First-principles data

| formula | space group | case | theory | result |
|---|---|---|---|---|
| Na3CuNb2Sb2O12 | P-1 | - | DFT (r2SCAN) | elastic shear modulus 30 GPa; Young's modulus E 81 GPa |
| monoclinic Ta4Zr3Sc4C8 | #12 | - | DFT (r2SCAN) | elastic shear modulus 104 GPa; Young's modulus E 252 GPa |
| orthorhombic CO4SF2 | #35 | (011) slab | r2SCAN+rVV10 | surface energy σ 0.13 J/m2 |
| rhombohedral YKSe2 | #166 | - | r2SCAN+rVV10 | theoretical density 4.16 g cm⁻³; energy relative to the most stable decomposition products -205 meV/atom; E_coh 4.73 eV per atom |